First-principles data

| crystal | case | theory | remark | calculated energy band gap [eV] | experiment |
|---|---|---|---|---|---|
| tiemannite (HgSe) | at 8 GPa | PBE0 | doubtful: the k-mesh, or the interpolation on it, may be too coarse | 0.6 | HgSe (F-43m) at ambient pressure: band gap 0.0 eV (zero-gap material) |